| Compound | Functional | Remark | Activation energy from the adsorbed reactant [eV] |
|---|---|---|---|
| cyclo[C(CH2)CHCHCHCHCH]* → cyclo[C(CH)CHCHCHCHCH]* + H* on Mo(110) | rev-vdW-DF2 | this method missed its lab check | 0.80 |
| *Si2H6 → *SiH3SiH2 + *H on t-MoSi2(112) (tetragonal phase, Si-terminated) | RPBE//rev-vdW-DF2 | the reactant is unbound in this method, so this means little | 0.47 |